{"formula": "α-gallia", "case": "N(O) center, charge state -1", "xc": "HSE06 hybrid DFT", "smallest eigenvalue of the on-site force-constant matrix of N [eV/Å²]": 14.2, "on-site force constant of N along the intermediate principal axis [eV/Å²]": 25.1, "on-site spring constant k_max of nitrogen in the direction of greatest stiffness [eV/Å²]": 31.3}
{"formula": "zinc-blende GeSi", "sg": "F4̄3m", "case": "N(Ge) center, ordered approximant, uncharged defect, nitrogen relaxed out of the substitutional site, unpaired electrons: 1", "xc": "HSE06 hybrid DFT", "remark": "from a small supercell, whose images affect the defect strongly", "smallest eigenvalue of the on-site force-constant matrix of N [eV/Å²]": 5.3, "on-site force constant of N along the intermediate principal axis [eV/Å²]": 18.5, "on-site spring constant k_max of nitrogen in the direction of greatest stiffness [eV/Å²]": 18.5}
{"formula": "cubic carbon (C)", "sg": "Fd3̄m", "case": "Nᵢ center, charge state +1", "xc": "DFT (PBEsol)", "remark": "from a small supercell, whose images affect the defect strongly; the force constants are rough", "smallest eigenvalue of the on-site force-constant matrix of N [eV/Å²]": 10.3, "on-site force constant of N along the intermediate principal axis [eV/Å²]": 63.3, "on-site spring constant k_max of nitrogen in the direction of greatest stiffness [eV/Å²]": 104}